Computed values

compound, case, functional, remark, result
F⁻-mediated splitting of Si(OH)2F-OSi(OH)3 (SiO2 model cluster) at its Si–O bond under aqueous conditions, "1 further explicit water, etchant at 1 mol/L, associative path", ωB97M-V/SMD//B3LYP-D4, this method missed its lab check; the change with temperature is unreliable; with so few waters the barrier may be far off, Δ‡G at 80 °C (greatest increase from the reactants or any preceding local minimum) 66.7 kJ mol⁻¹; log10 of the Eyring rate constant per bond (s⁻¹) at 80 °C and 1 M etchant 3.0
Ge–Si bond cleavage in GeH2(SiH3)-SiH3 (a cluster model of SiGe) by HF2⁻ in aqueous solution, "6 further explicit waters, etchant at 1 mol/L, direct path with no adduct", ωB97M-V/SMD//B3LYP-D4, this method missed its lab check; the change with temperature is unreliable; ωB97M-V's barriers for Ge and SiGe are far above those from measured etch rates, Δ‡G at 80 °C (greatest increase from the reactants or any preceding local minimum) 169.8 kJ mol⁻¹; log10 of the Eyring rate constant per bond (s⁻¹) at 80 °C and 1 M etchant -12.2
the aqueous cleavage of the In-N bond of InCl2(H2O)-NHIn(OH)2(H2O) (a cluster model of InN) by F⁻, "3 further explicit waters, etchant at 1 mol/L, a path on which the metal first binds the new group", ωB97M-V/SMD//B3LYP-D4, "this method missed its lab check; the change with temperature is unreliable; the metal has fewer neighbors than in many solids, so may react far more easily than its film; the metal may hold too few waters; ωB97M-V's barriers on metals are below measured ones; forms with a further bridge, which can be much lower, were left out", Δ‡G at 80 °C (greatest increase from the reactants or any preceding local minimum) 71.0 kJ mol⁻¹; log10 of the Eyring rate constant per bond (s⁻¹) at 80 °C and 1 M etchant 2.4
H3PO4-mediated hydrolytic scission of the Si–O bond in aqueous Si(OH)3-OGa(OH)2(H2O) (a molecular model of gallium silicate), "3 further explicit waters, etchant at 1 mol/L, associative path", ωB97M-V/SMD//B3LYP-D4, "this method missed its lab check; the change with temperature is unreliable; B3LYP-D4 and ωB97M-V disagree, so the saddle may be misplaced; the metal has fewer neighbors than in many solids, so may react far more easily than its film; the metal may hold too few waters; forms with a further bridge, which can be much lower, were left out", Δ‡G at 80 °C (greatest increase from the reactants or any preceding local minimum) 65.1 kJ mol⁻¹; log10 of the Eyring rate constant per bond (s⁻¹) at 80 °C and 1 M etchant 3.2; log10 of the Eyring rate constant per bond (s⁻¹) at 160 °C and 1 M etchant 3.2